We ran PBE+D3(BJ) on Bi1 Sb1 Te3 (R3m) and found that its heat of formation is -0.18 eV atom⁻¹.